First-principles data

LiMg2Pt [Fm-3m], under biaxial strain of +1% in the (001) plane, other dimensions fixed
functional: GGA-PBE
remark: without LO-TO splitting
top zone-centre optical mode: 360 cm^-1